Computed values

crystal, case, functional, remark, elastic stiffness constant C11 [GPa], elastic stiffness constant C12 [GPa], elastic stiffness constant C13 [GPa], elastic stiffness constant C33 [GPa], elastic stiffness constant C44 [GPa]
wurtzite AlN co-doped with Zn (12.5% of cation sites) and W (4.17% of cation sites), "σ = 0, monodomain, single SQS configuration, Al40Zn6W2N48", HSE06, not checked against measurements, 362, 136, 109, 320, 105
La-doped wurtzite Al0.83Sc0.17N with La on 4.17% of cation sites, "σ = 0, monodomain, single SQS configuration, Al38Sc8La2N48", r2SCAN, not checked against measurements, 319, 138, 118, 283, 95
wurtzite AlN co-doped with Ca (16.7% of cation sites) and Ti (16.7% of cation sites), "(0001)-oriented film at -1% biaxial strain, single Al32Ca8Ti8N48 special quasirandom structure, monodomain", r2SCAN, not checked against measurements, 297, 139, 114, 261, 80
Y-doped wurtzite Al0.67Sc0.33N with Y on 16.7% of cation sites, "(0001)-oriented film at -3% biaxial strain, single Al24Sc16Y8N48 special quasirandom structure, monodomain", LDA, not checked against measurements, 260, 161, 140, 200, 71